Computed values

1. monoclinic HfO2 [P21/c], Ir on Hf's site, charge +2, spin 3/2, about C1 symmetry, nucleus: O with 1 Ir at 1.88 Å and 2 Hf at 2.29 to 2.33 Å, 1.88 Å from the atom with the most spin: DD-PBE0 on HSE06 geometries (remark: the ground state is unsure) isotropic ¹⁷O hyperfine coupling a -9.36 MHz, axial ¹⁷O hyperfine coupling b (A∥ = a + 2b) -10.6 MHz, quadrupole coupling eQVzz/h of ¹⁷O -5.06 MHz, net spin on the atom (in its Voronoi cell) 0.359 electrons
2. corundum (Al₂O₃), defect pair of a C-on-Al substitution and a Ga-on-Al substitution (C_Al–Ga_Al), charge 0, spin 1/2, about C1 symmetry, nucleus: O with 4 Al at 1.84 to 1.97 Å, 2.56 Å from the atom with the most spin: PBEsol on HSE06 geometries (remark: this charge is never the stable one) isotropic ¹⁷O hyperfine coupling a -7.29 MHz, axial ¹⁷O hyperfine coupling b (A∥ = a + 2b) -2.99 MHz, quadrupole coupling eQVzz/h of ¹⁷O 2.37 MHz, net spin on the atom (in its Voronoi cell) 0.021 electrons